Computed values

## β-Si3N4(0001) functionalized with 6.0 NH2 and 6.0 NH per square nanometer, reaction N-H* + N-Mg(C5H5)* → (N)2Mg* + CpH (later ligand exchange; following N-H* + MgCp2 → N-Mg(C5H5)* + CpH; the grafted Mg is bonded to one N and two NH2 of the surface), slab area 1.50 nm² per cell
RPBE//r²SCAN+rVV10 results
remark: r2SCAN+rVV10 missed its lab check on barriers
activation barrier: 1.27 eV
reverse barrier (from the adsorbed products): 0.42 eV
overall barrier (largest rise from any state to a later one, desorption included): 1.27 eV

## Si-Si bond rupture of SiF2-Si under attack by OH⁻ (with N(CH3)4⁺) in aqueous solution, on an edge of a ten-atom cage of silicon with H caps, as on a (100) face (cluster model), with 3 extra water molecules treated explicitly, 1 mol L⁻¹ preassembled etchant, via an associative pathway
r²SCAN-D4/SMD//B3LYP-D4 results
remark: this method missed its lab check; the change with temperature is unreliable; rough, as its top isn't a saddle
log10 of the Eyring rate per bond in s⁻¹ (80 °C, 1 mol/L of preassociated etchant): 5.6

## Al2Sc [Fd-3m], free-standing (110) nanofilm (thickness 0.62 nm), 5-atomic-layer slab, Al termination on both surfaces, 300 K, current ∥ [001]
r²SCAN results
remark: not checked against measurements; magnetic here, unlike the bulk, perhaps spuriously; functionals differ widely on its moments
ballistic conductance per width (Fermi level shifted by -0.2 eV): 4.76 G₀/nm
ballistic conductance per width (Fermi level shifted by -0.1 eV): 5.32 G₀/nm
ballistic conductance per width (Fermi level shifted by +0.1 eV): 4.77 G₀/nm
ballistic conductance per width (Fermi level shifted by +0.2 eV): 4.02 G₀/nm

## amorphous indium-gallium oxide (1:1 In:Ga), Ga atom (with a share of the trapped electrons; neighbours O at 1.88, 1.88 and 1.94 Å; nearest metal In at 2.67 Å; 1.5 Å from the defect) at an O vacancy (charge 0; the missing O was bonded to 1 In and 2 Ga; nearest metals Ga at 1.5 Å, In at 1.6 Å, Ga at 2.6 Å, Ga at 3.3 Å and In at 3.4 Å)
HSE06 ΔSCF on r²SCAN geometries results
remark: not checked against measurements; a learned potential made the glass
core-level Ga 2p binding-energy shift (relative to its element's mean in the defect-free film): -0.19 eV

## 4H-SiC, (Ge_{Si} + Si_{C}) complex, hk configuration, Si(h) and C(k) sites, total magnetic moment 1 μ_B for q = +1 and 0 μ_B for q = 0
HSE06 results
remark: the same atoms are lower as another defect; such barriers missed their lab check, and real ones can be far lower
classical capture barrier from the configuration-coordinate curves (hole capture at charge 0): 0.00 eV
Marcus capture barrier (hole capture at charge 0): 0.00 eV

## V_O in a-Ga-Sn-Zn-O (Ga:Sn:Zn = 1:2:4)
HSE06 results
remark: a learned potential made the glass; probably too shallow; leaves out levels buried in the valence band; some of its traps are shallow in r2SCAN, and may ionise in a larger cell
standard deviation over sites of the filled Kohn-Sham defect level (charge 0): 0.35 eV

## monoclinic HfO2, Ir_{i}, charge 0, spin 1/2, about C1 symmetry, nucleus: O with 1 Ir at 2.08 Å and 3 Hf at 2.14 to 2.16 Å, 2.08 Å from the atom with the most spin
DD-PBE0 on HSE06 geometries results
remark: this charge is never the stable one
isotropic ¹⁷O hyperfine coupling a: -4.90 MHz
axial ¹⁷O hyperfine coupling b (A∥ = a + 2b): -2.41 MHz
quadrupole coupling eQVzz/h of ¹⁷O: -4.09 MHz
net spin on the atom (in its Voronoi cell): 0.015 electrons

## ordered Mg0.25Zn0.75Se [P-43m], Co_{i}, alloy with ordered site occupancies
DD-RSH-CAM results
remark: a lower state may be missing; this method missed its lab check on levels
zero phonon line (hole capture at charge +1): 2.00 eV
relaxation energy (hole capture at charge +1): 0.63 eV
emission peak if radiative (hole capture at charge +1): 1.37 eV
emission width at 300 K (hole capture at charge +1): 0.43 eV

## second transition state in the aqueous oxidation of the Si-Si bond of SiHF2-SiH3 (a cluster model of silicon) by H2O2 with F⁻, 3 further explicit waters, etchant at 1 mol/L, its parts already together, multistep oxidation; at this point: 3 H transfers
ωB97M-V/SMD//B3LYP-D4 results
Si-Si Wiberg bond order (bond to the leaving group): 0.90
intrinsic atomic orbital charge on the central Si: 1.30 e
intrinsic atomic orbital charge on the leaving Si: 0.30 e

## first transition state in the aqueous cleavage of the Si-F bond of Si(OH)3-F by OH⁻, 2 further explicit waters, etchant at 1 mol/L, associative path; at this point: Si-O forms and H transfer
ωB97M-V/SMD//B3LYP-D4 results
Si-F Wiberg bond order (bond to the leaving group): 0.56
intrinsic atomic orbital charge on the central Si: 1.95 e
intrinsic atomic orbital charge on the leaving F: -0.63 e
Si-O Wiberg bond order (forming bond): 0.17

## a-InGaZnO (In:Ga:Zn = 2:1:3), O atom (bonded to 2 In and 2 Zn at 2.00 to 2.19 Å), defect-free, melt-quenched sample 7
LAK on r²SCAN geometries results
remark: such values missed their lab check; a learned potential made the glass
quadrupole coupling C_Q of ¹⁷O: -2.87 MHz

## Si2CN4 [Aea2], H_{N}, substitution at the 8b Wyckoff site, 1-fold coordinated by carbon, mean distance 1.21 Å, chemical potentials set to those of the pure elements
HSE06 results
remark: not checked against measurements
formation energy with Fermi level at valence band top (charge +2): -0.08 eV
formation energy with Fermi level at valence band top (charge -3): 17.10 eV

## alpha-Ga2O3, As_{Ga}, neutral charge state
r²SCAN + T-matrix results
remark: not checked against measurements
lowest resonant phonon-scattering frequency (sharp or broad, from the scattering phase shifts): 2.9 THz

## diamond cubic Si [Fd-3m], Au on Si's site next to interstitial Fe, charge +1, spin 1, about Cs symmetry, nucleus: Si with 3 Si at 2.36 to 2.38 Å, 1 Au at 2.49 Å and 1 Fe at 2.57 Å, 2.57 Å from the atom with the most spin, mean of 2 alike
PBEsol on HSE06 geometries results
remark: another electronic state than HSE06's; may be spin-contaminated; the isotropic part lacks core polarization
isotropic ²⁹Si hyperfine coupling a: 10.8 MHz
axial ²⁹Si hyperfine coupling b (A∥ = a + 2b): 4.08 MHz

## w-AlN, Pt_{Al}, charge +2, spin 1/2, about Cs symmetry, nucleus: Pt with 4 N at 1.97 to 2.03 Å, part of the defect and with the most spin
PBEsol on HSE06 geometries results
remark: transition-metal guests' couplings missed their lab check; the orbital term is left out, and may be large
axial ¹⁹⁵Pt hyperfine coupling b (A∥ = a + 2b): 258 MHz

## Ga on As's site near the interface of pseudomorphic In0.5Ga0.5As on InP(001), 3.8 Å into the In0.5Ga0.5As from interface 1, at a site bonded to 2 Ga + 2 In
HSE06 results
remark: one site in one model; this method missed its lab check
vertical level above valence band of In0.5Ga0.5As (charge 0 to -1): 0.71 eV
relaxation energy after the vertical transition (charge 0 to -1): 0.28 eV
vertical level above valence band of In0.5Ga0.5As (charge -1 to 0): 0.22 eV
relaxation energy after the vertical transition (charge -1 to 0): 0.22 eV
mass-weighted displacement ΔQ between the charge states (0/-1): 4.8 amu^½ Å